Computed values

At the DFT-PBEsol level, TiTaNbAl9 in #8 shows a mean atomic volume of 15.6 Å³/atom. At the MACE-MPA-0+D3(BJ) (machine-learned potential) level, a neutral V_Cd center in CdZnSn2O6 in #146 (40-atom cell, from the pure elements) shows a formation energy of 4.50 eV.